DFT results

EuGe2-type CaSi₂, (011̄1) facet, Si-terminated, with Ca beneath
functional: r2SCAN meta-GGA
surface energy per unit area: 0.69 J m⁻²